| Formula | System | Functional | Remark | Result |
|---|---|---|---|---|
| the reaction CN* → C* + N* on Ir(211) precovered with 3.7 CHC per nm² | 1.09 nm² cell | harmonic transition-state theory on rev-vdW-DF2 | this method missed its lab check on clean surfaces' barriers; the barrier may be far too high, as the path may not begin at the reactant's lowest pose; the layer rearranges into a higher form than its reference, and a lower one may exist; the search may have missed a lower arrangement of the layer | base-10 logarithm of the forward reaction rate constant in s⁻¹ at 200 °C -9.3; base-10 logarithm of the forward reaction rate constant in s⁻¹ at 300 °C -5.5; base-10 logarithm of the forward reaction rate constant in s⁻¹ at 400 °C -2.9; common logarithm of the rate constant of the back reaction in s⁻¹ per site, at 300 °C and unit coverages 0.3 |
| surface reaction Rh(CH₂CHCH₂)₃(ads) + O(ads) → Rh(CH₂CHCH₂)₂(ads) + CH₂CHCH₂O(ads) on Rh(111) bearing 10.2 preadsorbed O per nm² | lateral cell area: 1.57 nm² | harmonic transition-state theory on rev-vdW-DF2 | this method missed its lab check on clean surfaces' barriers; an adsorbed state may be short-lived; only an estimate, as no saddle converged; may be too fast, as any rise to the separated fragments isn't counted | log10 of the site-normalized forward rate constant in s⁻¹ at unit coverages, 200 °C 1.2; log10 of the site-normalized forward rate constant in s⁻¹ at unit coverages, 300 °C 3.4; log10 of the site-normalized forward rate constant in s⁻¹ at unit coverages, 400 °C 4.9 |